{"compound": "rhombohedral Ti3C2 (titanium carbide)", "space_group": "R3m", "method": "r²SCAN", "ρ0 × λ (∥ c) [10⁻¹⁶ Ω m²]": 25.38}
{"compound": "HfMoSi", "space_group": "Ima2", "method": "GGA-PBEsol", "remark": "without LO-TO splitting", "top zone-centre optical mode [cm⁻¹]": 412}
{"compound": "4H-SiC", "space_group": "P63mc", "system": "-2.4% biaxial strain in the (0001) plane", "experiment": "unstrained SiC (3C, F-43m): smallest direct gap = 5.8 eV (X5v-X1c critical point transition, assigned with band calculation, reflectivity)", "method": "SCAN+rVV10", "calculated direct gap Eg,dir [eV]": 3.673}
{"compound": "trigonal ScInGaN3 (scandium indium gallium nitride)", "space_group": "P3m1", "system": "at 3 GPa", "method": "r²SCAN", "relative volume change [%]": -1.383}